Formula & System & Method & Remark & log10 γ (γ = reaction probability per collision) at 250 °C \\
\hline
NiAl (110), bare & reaction Ru(EtCp)2 → C14H17Ru* + H* (by C-H scission; Ru(EtCp)2 = bis(ethylcyclopentadienyl)ruthenium) at a full inhibitor layer of butanethiol (bound by BuSH → C4H9S* + ½ H2; 6.5 per nm²), surface cell area 0.92 nm², p = 10 Pa & transition-state theory on rev-vdW-DF2//r2SCAN+rVV10 & not checked against measurements; a surface atom is drawn up, over an unknown barrier; an inhibitor lifts off the surface, over an unknown barrier; from a constrained structure, not a true saddle; includes a rearrangement of the surface; its electronic state is in doubt; with estimated vibrations & -30.0 \\